Computed values

Crystal, Symmetry, Functional, Result
Ba3Fe(BO3)3, R-3, r2SCAN+U, E_hull 0.0 meV atom⁻¹; density 5.02 g/cm³
zincblende Ge0.5Si0.5, -, r²SCAN, "density of states effective mass for electrons 1.2 m_e; NC (300 K) 3.3e+19 cm^-3; spacing of the two lowest CBs 0.30 eV; mh* 0.26 m_e; m*_DOS,h 0.95 m_e; 300 K effective density of valence-band states NV 2.3e+19 cm^-3"
monoclinic Ag2In2Se3Te, C2, r2SCAN+rVV10, hole effective mass at 3° from the normal to the bc plane 0.32 m_e; hole effective mass along b 0.65 m_e; hole mass 3° off the c-axis 0.72 m_e
orthorhombic ordered ZrSe0.5S1.5, Pmn2_1, r2SCAN+rVV10, CBM effective mass 0.91 m_e
cubic AsAuCa2, Fm-3m, r²SCAN, single-crystal elastic constant C11 128 GPa; single-crystal elastic constant C12 20.0 GPa; single-crystal elastic constant C44 23.7 GPa
orthorhombic barium tritelluride (BaTe3), Pmm2, r2SCAN+rVV10, unscreened Drude ħω_p 3.02 eV; minimum unscreened plasma energy over polarizations 0.18 eV; lowest plasmon excitation energy 12.82 eV; solar absorptance of an opaque sample 56 %; light transmittance τv of a 10 nm layer 67 %; hyperbolic spectral bandwidth Δ(ħω) 1.29 eV
hexagonal CeCl4H2Y, P-6m2, r2SCAN+rVV10, magnetic moment 0.00 Bohr magnetons per atom
Na3P, P63cm, r²SCAN, mh (∥ ab) 1.6 m_e; c-axis hole effective mass 5.8 m_e
orthorhombic Ag5As, Cmmm, r²SCAN, single-crystal elastic constant C11 123 GPa; single-crystal elastic constant C12 87.3 GPa; single-crystal elastic constant C13 91.1 GPa; single-crystal elastic constant C22 119 GPa; single-crystal elastic constant C23 87.9 GPa; single-crystal elastic constant C33 122 GPa
BaSrAgBi, F-43m, r2SCAN+rVV10, G-modulus 19.8 GPa; modulus of elasticity in tension 49.5 GPa; Poisson coefficient 0.25; density 6.60 g/cm³; bulk modulus (K) 33.4 GPa; universal elastic anisotropy (AU) 0.11
orthorhombic La2Pd2Rh, Amm2, r²SCAN, partial DOS of La 5d states at EF per eV and La atom 0.57; partial DOS of La 4f states at EF per eV and La atom 0.055; partial DOS of Rh 4d states at EF per eV and Rh atom 0.37; partial DOS of Pd 4d states at EF per eV and Pd atom 0.16
tetragonal Ge4IrLa2Zn3, P-4m2, r²SCAN, mean net atomic charge of La from Bader analysis 1.52 e; mean net atomic charge of Ir from Bader analysis -1.19 e; mean net atomic charge of Zn from Bader analysis 0.04 e; mean net atomic charge of Ge from Bader analysis -0.49 e
LaY2Bi3, Immm, r2SCAN+rVV10, reflectivity at 450 nm 41 %; reflectivity at 550 nm 40 %; reflectivity at 633 nm 40 %; reflectivity at 650 nm 40 %
monoclinic Au8Mg2Sb, C2/m, r²SCAN, real part of the dielectric function at 633 nm -18; Im(ε) at 633 nm 20
Y2ZrAs3, I4/mmm, r²SCAN, partial DOS of Y 4d states at EF per eV and Y atom 0.27; partial DOS of Zr 4d states at EF per eV and Zr atom 0.75; partial DOS of As 4s states at EF per eV and As atom 0.004; partial DOS of As 4p states at EF per eV and As atom 0.095
tetragonal NbNi12Zn3, P4/mmm, r²SCAN, cell volume per atom 11.3 A^3/atom
rhombohedral rubidium beryllium fluoroborate (RbBe2(BO3)F2), R-3c, r²SCAN, B0 56 GPa
rhombohedral NiRh4Si2, R-3m, r²SCAN, "volume dependence of the magnetic moment, ∂ln m/∂ln V 2.28; bulk modulus (K) 230 GPa"
orthorhombic aluminum monoxycarbide (Al2CO), Pna2_1, r2SCAN+SOC, spin-orbit-induced spin splitting in the valence band 0.00 meV; magnitude of the conduction-band spin splitting 0.00 meV
orthorhombic AgBaSeTe2Y, Cmcm, r2SCAN+rVV10, Vzz(Ag) -0.78 ×10²¹ V/m²; η of the EFG at Ag 0.21; Vzz(Ba) 0.91 ×10²¹ V/m²; η of the EFG at Ba 0.65; Ba NQCC (absolute value) 5.19 MHz; Ba NQR frequency ν_NQR (highest line) 2.77 MHz
orthorhombic Ag3Ca2Zn, Fmmm, r²SCAN, minimum Ag–Zn interatomic distance 2.60 Å; minimum Ca–Ag interatomic distance 3.22 Å
monoclinic C11H8Br2N4, Cc, r2SCAN+rVV10, E_hull 331 meV atom⁻¹; atomization energy per atom 4.99 eV per atom; density 2.09 g/cm³
monoclinic Mg2MnO6W, P2_1/c, r2SCAN+U, E_hull 70 meV atom⁻¹; density 5.95 g/cm³
Sm2US5, Pnma, r²SCAN, G-modulus 42.6 GPa; modulus of elasticity in tension 108 GPa; Poisson coefficient 0.27; density 6.50 g/cm³; bulk modulus (K) 78.3 GPa; universal elastic anisotropy (AU) 0.09